DFT results

We ran r²SCAN+rVV10 on the band of the antisymmetric Si-C stretch of CH3 bonded to Si (mixed with the rock of CH3 bonded to Si; skeletal bend at Si bonded to two C and two O; one mode per cell) at the reacting site after the step O-H* + SiMe3(OMe) → O-SiMe2(OMe)* + CH4 on α-cristobalite SiO2(101) with 4.9 single silanols per nm² (1.6 nm² cell) (remark: the product may have lower forms) and found that its average bond length for the stretching mode is 1.845 Å, its longitudinal Cartesian force constant between the bonded atoms is 16.2 eV/Å² and its relative weight of the specified vibration in the band is 55 %. We ran PBEsol on the band of the Si-H stretch of SiH bonded to three Si (one mode per cell) beside the reacting site before the step SiH2Cl2(g) → SiHCl2* + H* (at two bonded surface atoms (bare Ge and bare Ge)) on Si(110) surface with all other sites capped by H (1.3 nm² surface cell) and found that its average bond length for the stretching mode is 1.510 Å. When the band of the N-H stretch of NH bonded to two Si (2 modes per cell) at the reacting site after the step N-H* + HfCl4 → N-HfCl3* + HCl on β-Si₃N₄(10-10) covered with NH₂ (4.5 nm⁻²) and NH (4.5 nm⁻²) (1.3 nm² surface cell) is calculated with PBEsol (remark: the product may have lower forms), the average bond length for the stretching mode is 1.022 Å. We ran PBEsol on the band of the Hf-O stretch of OH bonded to Hf (mixed with the torsion of OH bonded to Hf; one mode per cell) at the reacting site before the step OH* + MeSO3H → O3SMe* + H2O on hydroxylated monoclinic HfO2(-111), with 2.3 terminal OH and 2.3 bridging OH per nm² (1.3 nm² cell) and found that its average bond length for the stretching mode is 2.049 Å.